PET-OMat-S (machine-learned potential) gives rhombohedral MoTiN2 (space group R-3m, no. 166) a formation energy from the elements of -1.0 eV per atom. PET-OMAD-S (machine-learned potential) predicts that trigonal HfMoCN (space group P3m1, no. 156) has a formation energy from the elements of -0.8 eV per atom. r2SCAN gives orthorhombic MnCrC2 (space group Amm2, no. 38) (remark: doubtful: it includes the strain energy of another functional's geometry) a formation energy from the elements of 0.5 eV per atom. WC predicts that hexagonal NbAl5 (space group P6_322, no. 182) (remark: doubtful: it includes the strain energy of another functional's geometry) has a formation energy from the elements of -0.2 eV per atom. rVV10 predicts that trigonal Ge2Au2Te5 (space group P-3m1, no. 164) has a formation energy from the elements of 0.0 eV per atom. PET-OMat-S (machine-learned potential) gives rhombohedral SnPt2Sb2Te6 (space group R3m, no. 160) (remark: doubtful: it includes the strain energy of another functional's geometry) a formation energy from the elements of -0.1 eV per atom. revPBE gives SnWO5 (space group I4mm) (remark: doubtful: it includes the strain energy of another functional's geometry) a formation energy from the elements of -1.6 eV per atom. PBE+D3(BJ) gives rhombohedral AuBiSeTe (space group R3m, no. 160) a formation energy from the elements of 0.0 eV per atom. PBEsol gives orthorhombic CrVO4 (remark: not the ground state) a formation energy from the elements of -2.2 eV per atom. optB88-vdW predicts that orthorhombic Ni2OSBr2 (space group Pmm2, no. 25) has a formation energy from the elements of -0.7 eV per atom. MACE-MPA-0 (machine-learned potential) predicts that rhombohedral CdMg6Se2Te5 (space group R3m, no. 160) has a formation energy from the elements of -0.9 eV per atom. PBEsol predicts that monoclinic CoPtNi2Si4 (space group Pm, no. 6) has a formation energy from the elements of -0.7 eV per atom. SevenNet-0+D3(BJ) (machine-learned potential) predicts that tetragonal NaBiHf2O6 (space group P4/mmm, no. 123) has a formation energy from the elements of -2.7 eV per atom. PBEsol predicts that orthorhombic Ti2GeO6 (space group C222, no. 21) has a formation energy from the elements of -2.6 eV per atom. revPBE+D3 gives tetragonal SnSi3O8 (space group P-4m2, no. 115) (remark: doubtful: it includes the strain energy of another functional's geometry) a formation energy from the elements of -2.0 eV per atom. PBE predicts that PbSrZrSnO6 (space group P4/mmm) has a formation energy from the elements of -2.4 eV per atom. WC predicts that orthorhombic Ga6P5As (space group C222, no. 21) has a formation energy from the elements of -0.4 eV per atom. LDA gives trigonal ScAlN2 (space group P3m1, no. 156) (remark: doubtful: it includes the strain energy of another functional's geometry) a formation energy from the elements of -1.8 eV per atom. PBE gives orthorhombic ZnSnO3 (space group Pnma, no. 62) a formation energy from the elements of -1.5 eV per atom. MACE-MPA-0 (machine-learned potential) gives trigonal Cd6SSe4Te (space group P3m1, no. 156) a formation energy from the elements of -0.6 eV per atom. PET-OMAD-S (machine-learned potential) gives tetragonal Ta2Rh (space group I4/mcm, no. 140) a formation energy from the elements of -0.3 eV per atom. r²SCAN+rVV10 predicts that NbSeTe (space group P3m1) (remark: doubtful: it includes the strain energy of another functional's geometry) has a formation energy from the elements of -0.7 eV per atom. MACE-MPA-0 (machine-learned potential) predicts that orthorhombic PtCoNiSi6 (space group Imm2, no. 44) has a formation energy from the elements of -0.4 eV per atom. PBEsol gives rhombohedral Cd2SSe (space group R-3m, no. 166) a formation energy from the elements of -0.5 eV per atom.